AgInSn2As4 [I-4] by r2SCAN+rVV10 → energy of formation -0.1 eV per atom